We ran WC on ordered CaS₀.₇₅Se₀.₂₅ (#123) (at 0.5 gigapascals) and found that its V/N is 23.0 Å3/atom. We ran r2SCAN on TiNbVW intermetallic (#216) and found that its density of electronic states g(E) within roughly 0.2 eV on either side of the Fermi level is 1.608 states/eV per atom, its average band velocity magnitude at EF is 3.859 10⁵ m/s, its polarization-averaged intraband plasma energy is 6.909 eV and its orientationally averaged ρλ figure of merit is 4.568 10⁻¹⁶ Ω m².